Simulation summary

Within r2SCAN+rVV10, C15H10BBrF2N2 in P-1 is found to have an E_above_hull of 249 meV atom⁻¹, a cohesive energy per atom of 5.36 eV atom⁻¹ and a density of 1.81 g cm⁻³.